First-principles data

V2LuYO8 [I-4]
functional: PET-OMat-S (machine-learned potential)
cell volume per atom: 11.9 Å³/atom

Zn2PdBa [R-3m], +3.6% biaxial strain in the (0001) plane, other dimensions held
functional: hybrid DFT (HSE06)
lowest zone-centre optic mode frequency (negative when imaginary): 42.61 1/cm